First-principles data

crystal	symmetry	case	functional	remark	result	measured
CSb$_3$	P321, trigonal	-	r²SCAN+rVV10	-	net magnetic moment 0.00 μB/atom	-
ZnNiSb2O5	P1	-	r²SCAN+U+rVV10	-	density 5.93 g/cm³; energy above competing phases 63 meV/atom	-
BaV$_2$F$_{12}$	Fd$\bar{3}$, cubic	-	hybrid DFT (HSE06)	-	formation energy -3.07 eV/atom	-
Ba$_2$Cu$_2$Se$_3$	Pbam, orthorhombic	-	hybrid DFT (HSE06)	-	net magnetic moment 0.00 μB/atom	-
O-form diphosphorus pentoxide	-	-	DFT (r2SCAN)	-	shear modulus 25 GPa; Young's modulus 64 GPa	P2O5 (amorphous): shear modulus 12.1 GPa, Young's modulus 31.3 GPa (293 K)
TiP$_3$N$_6$	P2$_1$, monoclinic	-	r²SCAN+rVV10	-	density 3.56 g/cm³; energy above competing phases 19 meV/atom; cohesive energy 5.22 eV/atom	-
HfNbMn$_4$	P6$_3$mc, hexagonal	-	DFT (PBEsol)	-	density 10.36 g/cm³; energy above competing phases 6 meV/atom; states at Fermi level 1.51 per eV per atom	-
Na$_3$MgTaO$_5$	P$\bar{1}$, triclinic	-	r²SCAN+rVV10	-	bulk modulus 106 GPa	-
GeNb$_2$O$_7$	C2/c, monoclinic	-	r²SCAN+rVV10	-	net magnetic moment 0.00 μB/atom	-
Nb2W3Mo4	P-3m1	(10-12) surface	DFT (r2SCAN)	-	surface energy 3.28 J/m2	-
BaLa$_3$Y$_2$ScHfO$_{12}$	P1, triclinic	($\bar{1}$12) surface	DFT (r2SCAN)	-	surface energy 1.22 J/m2	-
AlHfVO$_6$	P2$_1$/m, monoclinic	-	DFT (r2SCAN)	-	formation energy -3.09 eV/atom	-
DyAl$_2$PBr$_6$	P3, trigonal	-	r²SCAN+rVV10	4f levels left out	calculated least direct gap 1.12 eV	-
Fe$_5$Co$_4$Sn	R$\bar{3}$m, rhombohedral	double counting: fixed, bands: pbesol, kelvin: 600	PBEsol+DMFT at 600 K with a fixed double counting, paramagnetic	-	paramagnet's gap by DMFT 0.0 eV; paramagnet's largest lasting local moment along one axis by DMFT 2.48 μB; largest instantaneous local moment along one axis by DMFT 2.70 μB	-
MgV2O6	Cmce	-	hybrid DFT (HSE06)	-	calculated least direct gap 4.40 eV	-
Ca2Mg3CdNiS7	P1	-	DFT (r2SCAN)	-	formation energy -1.52 eV/atom	-
ZrTi$_2$N$_4$	Fd$\bar{3}$m, cubic	-	DFT (r2SCAN)	-	formation energy -1.62 eV/atom	-
Co5Pt	R32	-	DFT (r2SCAN)	-	largest atomic moment 2.00 μB; magnetisation 1.60 T; size of the spin polarisation at Fermi level 63 %; lead of parallel spins over the best other order 155 meV per magnetic atom	-
Mn$_2$NiCu	I4/mmm, tetragonal	-	DFT (r2SCAN)	-	shear modulus 77 GPa; Young's modulus 195 GPa	-
BeSiBN3	C222	-	DFT (r2SCAN)	-	net magnetic moment 0.00 μB/atom	-
ScFe$_4$Al$_8$	I4/mmm, tetragonal	-	DFT (r2SCAN)	-	net magnetic moment 0.51 μB/atom	-
BaLaCu$_2$O$_4$	Pmma, orthorhombic	-	PBE0	-	largest atomic moment 0.68 μB; magnetisation 0.00 T; lead of parallel spins over the best other order -188 meV per magnetic atom	-
beryllium bromide	Pmc2$_1$, orthorhombic	-	rev-vdW-DF2	-	density 3.85 g/cm³	BeBr2 (orthorhombic, Ibam): density 3.465 g/cm³ (298 K)
Tl$_2$In$_2$Se$_3$	P$\bar{6}$2m, hexagonal	(11$\bar{2}$2) surface	r²SCAN+rVV10	-	surface energy 0.44 J/m2	-